{"compound": "RuAl", "space_group": "#221", "system": "[011]-oriented step edge on the aluminum-terminated (100) face, unreconstructed, one layer high, from the vicinal (5 -1 1) surface with terraces 10.5 Å wide, third lowest-energy edge termination in PBEsol at midway chemical potentials, whose least coordinated atom is Al with 7 neighbours, with 1 fewer Al atom per period than the crystal and its terraces would have", "method": "DFT-PBEsol", "remark": "the same calculation in r2SCAN+rVV10 missed its lab check", "step energy per repeat unit at the midpoint of the pure-element chemical potential limits [meV]": 2325, "E_step per unit length (μ midway between the pure-element limits) [meV/Å]": 552.1, "step energy per repeat unit under Ru-rich conditions (Δμ_Ru = 0 relative to elemental Ru) [meV]": 1711, "step energy per repeat unit under Al-rich conditions (Δμ_Al = 0 relative to elemental Al) [meV]": 2939}